Task: estimate the r2SCAN result for tetragonal MgCdSi$_2$P$_4$ (space group I$\bar{4}$) (-1.2% (001) biaxial strain).
Answer: cell volume per atom 20.9 Å³ per atom

Q: What does PBEsol+U give for HP-LaPdSn?
A: The density of states within about 0.2 eV of the Fermi energy is 0.297 states/eV per atom.

Q: What does MS2 give for tetragonal ScRhAu$_2$ (space group I4/mmm)?
A: The enthalpy of formation is -0.66 eV per atom.

Q: What does PBEsol give for CuAu-ordered InGaP$_2$ (space group P$\bar{4}$m2) (-0.5% uniaxial deformation along [001])?
A: The cell volume per atom is 22.6 Å³ per atom.

Q: What does PBEsol give for trigonal Ca$_2$Li$_3$ (space group P$\bar{3}$m1)?
A: The lowest optical phonon frequency at Γ (imaginary shown as negative) is 96.17 cm⁻¹.

Q: What does HSE06 give for Ba2Te2SeS (space group P1) (-2.4% biaxial strain in the (001) plane)?
A: The cell volume per atom is 36.0 Å³ per atom.

Task: estimate the PBEsol result for TaW2Ti2 (space group I4/mmm).
Answer: lowest optical phonon frequency at Γ (imaginary shown as negative) 83.60 cm⁻¹, ρ$_{ph}$(300 K) in the ab plane 31.59 μΩ cm, 300 K lattice-scattering resistivity along c 64.92 μΩ cm, electron-phonon mass enhancement parameter λ 1.140 and electron MFP at 300 K 2.113 nm

Q: What does PET-OMat-S (machine-learned potential) give for CdZn5S4Se2 (space group P3m1) (at 0.5 GPa)?
A: The cell volume per atom is 22.1 Å³ per atom.

Q: What does PET-MAD-S 1.6 (machine-learned potential) give for monoclinic HfZrTa$_2$Si$_2$ (space group Cm) (remark: without LO-TO splitting)?
A: The top zone-centre optical mode is 378 cm⁻¹.

Q: What does HSE12s+SOC give for VPt (space group P4/mmm)?
A: The lowest optical phonon frequency at Γ (imaginary shown as negative) is 179.8 cm⁻¹.

Q: What does PBEsol give for cubic VRhSn (space group F$\bar{4}$3m) (remark: without LO-TO splitting)?
A: The top zone-centre optical mode is 230 cm⁻¹.

Task: estimate the r2SCAN result for cubic Ti$_3$Cu (space group Pm$\bar{3}$n).
Answer: lowest optical phonon frequency at Γ (imaginary shown as negative) 129.0 cm⁻¹

Task: estimate the PBEsol result for orthorhombic Ba$_2$Au$_4$ZnGaIn$_2$ (space group C222) (+2% (001) biaxial strain, out-of-plane dimension fixed).
Answer: density of states within about 0.2 eV of the Fermi energy 0.559 states/eV per atom, E$_{strained}$ − E$_{unstrained}$ 8.068 meV atom⁻¹ and average in-plane stress (tensile positive) 2.518 GPa

Q: What does HSE06 give for cubic RaTiO$_3$ (space group Pm$\bar{3}$m) (in the RaHfO$_3$ lattice)?
A: The theoretical electronic band gap is 2.79 eV.

Task: estimate the MACE-MPA-0 (machine-learned potential) result for tetragonal VAu$_4$ (space group I4/mmm).
Answer: G$_{VRH}$ 30.08 GPa, E$_{Hill}$ 83.85 GPa, elastic constant C$_{11}$ 184.2 GPa, elastic constant C$_{12}$ 95.64 GPa, elastic constant C$_{13}$ 114.7 GPa and elastic constant C$_{33}$ 165.0 GPa

Task: estimate the r2SCAN+D3(BJ) result for monoclinic InSbS$_4$ (space group P2/m) (under uniaxial strain of -1.5% in the [010] direction, other dimensions fixed).
Answer: lowest optical phonon frequency at Γ (imaginary shown as negative) 73.32 cm⁻¹

Q: What does r2SCAN give for orthorhombic Rh$_4$AgLi (space group Pmmm) (sheared by +1.2% between the [010] and [001] axes)?
A: The mean distance to the closest neighbouring atom is 2.528 Å, the minimum first-shell distance around Li is 2.453 Å and the longest Li bond length in the first coordination shell is 2.722 Å.

Q: What does MACE-MPA-0 (machine-learned potential) give for rhombohedral Pb$_3$Sn$_2$SeTe$_4$ (space group R$\bar{3}$m)?
A: The enthalpy of formation is -0.41 eV per atom.

Q: What does HISS give for orthorhombic K$_2$Li$_4$BiSb (space group Pmm2)?
A: The shear sound speed (polycrystalline) is 1.876 km/s and the Debye temperature (elastic) is 202.8 K.

Task: estimate the PET-MAD-S 1.6 (machine-learned potential) result for tetragonal LaCuN (space group P4/nmm).
Answer: cell volume per atom 16.9 Å³ per atom

Task: estimate the PET-OMat-S (machine-learned potential) result for tetragonal Ta$_3$VCr$_8$ (space group P$\bar{4}$m2).
Answer: lowest optical phonon frequency at Γ (imaginary shown as negative) 108.7 cm⁻¹

Task: estimate the LDA result for monoclinic CsSiH$_3$ (space group P2$_1$/m).
Answer: theoretical min. direct gap 1.803 eV

Q: What does PBEsol give for rhombohedral LaScIn$_2$O$_6$ (space group R$\bar{3}$)?
A: The m$_e$* is 0.40 m₀.

Task: estimate the r2SCAN result for trigonal InGa$_2$P$_3$ (space group P3m1).
Answer: theoretical electronic band gap 1.40 eV

Task: estimate the r2SCAN result for CdHfN2 (space group R-3m) (-0.8% biaxial strain in the (0001) plane).
Answer: out-of-plane strain normal to (0001) 0.536 %

Q: What does SevenNet-0 (machine-learned potential) give for tetragonal Ti$_3$MoRu$_2$ (space group P4/mmm)?
A: The cell volume per atom is 15.1 Å³ per atom.

Q: What does MACE-MPA-0 (machine-learned potential) give for Rh3PtGa2 (space group P2/m) (+1% biaxial strain in the (001) plane)?
A: The cell volume per atom is 14.5 Å³ per atom.

Q: What does revM11 give for monoclinic In$_3$GaN$_2$As$_2$ (space group Cm) (-0.5% (010) biaxial strain)?
A: The theoretical min. direct gap is 4.309 eV.

Task: estimate the WC result for rhombohedral rubidium hexafluorobromate (RbBrF$_6$) (space group R$\bar{3}$m) (+1.5% (10$\bar{1}$0) biaxial strain).
Answer: E$_{strained}$ − E$_{unstrained}$ 0.574 meV atom⁻¹ and average in-plane stress (tensile positive) 0.390 GPa

Q: What does PBEsol give for hexagonal Fe$_3$MgSn$_2$ (space group P6/mmm)?
A: The shear sound speed (polycrystalline) is 2.875 km/s and the Debye temperature (elastic) is 371.2 K.

Q: What does vdW-DF-cx give for rhombohedral Zn$_5$Se$_4$Te (space group R3m)?
A: The cell volume per atom is 24.5 Å³ per atom.

Task: estimate the PBEsol result for Si7C (space group Pmm2) (on the lattice of Ge7C).
Answer: lowest optical phonon frequency at Γ (imaginary shown as negative) 140.6 cm⁻¹